[r²SCAN+U+rVV10] CuTmO3 (Pnma) (remark: 4f moments left out): magnetic moment per atom = 0.0 Bohr magnetons per atom
[r2SCAN] Mn2GaCr3Se8 (R-3m): magnetic moment per atom = 0.0 Bohr magnetons per atom
[r2SCAN] W2BaCs2O8 (C2/c): magnetic moment per atom = 0.0 Bohr magnetons per atom
[r²SCAN+U] CoCrB2O6 (R-3): magnetic moment per atom = 0.0 Bohr magnetons per atom